Formula	Space group	experimental value	Method	Calculated band gap [eV]
monoclinic lutetium molybdenum oxide (Lu2MoO6)	C2/c	-	HSE06	3.19
tetragonal intermetallic Sc2HfGa5	I4mm	-	r2SCAN	0.00
tetragonal elemental tin	I41/amd	Sn (α (gray tin), Fd-3m): band gap = 0.0 eV (zero-gap)	r2SCAN	0.00
orthorhombic barium phosphide (Ba11P10)	Immm	-	HSE06	1.21
trigonal barium indium tin oxide (Ba3InSn2O9)	P-3m1	-	HSE06	0.00
triclinic C14H16	P-1	-	HSE06	5.38
rhombohedral manganic oxide	R-3	Mn2O3 (ζ, perovskite, P-1): band gap = 0.45 eV (direct)	r2SCAN+U	1.40
tetragonal cerium nickel germanide (CeNi9Ge4)	I4/mcm	-	r2SCAN	0.00